Calculated properties

amorphous SiO2 (4.1 F nm⁻²), ligand transfer F* + BBr3 → Br* + BFBr2, which hands Br to a top Si atom (originally bonded to 3 O and 1 F), surface unit cell of 1.45 nm² | r²SCAN+rVV10 (remark: one patch of a glass that a learned potential made; the surface is metastable, as it has a lower form) | length of the new Br-Si bond in the product: 2.17 Å
ferroelectric orthorhombic HfO2, Sc(Hf)-Ta(Hf), charge +1, spin 1/2, about C1 symmetry, nucleus: O with 1 Sc at 2.15 Å and 2 Hf at 2.24 Å, with the most spin | DD-PBE0 on HSE06 geometries (remark: the electron may be partly the host's own) | isotropic ¹⁷O hyperfine coupling a: -44.0 MHz | axial ¹⁷O hyperfine coupling b (A∥ = a + 2b): -120 MHz | quadrupole coupling eQVzz/h of ¹⁷O: -13.4 MHz | net spin on the atom (in its Voronoi cell): 0.793 electrons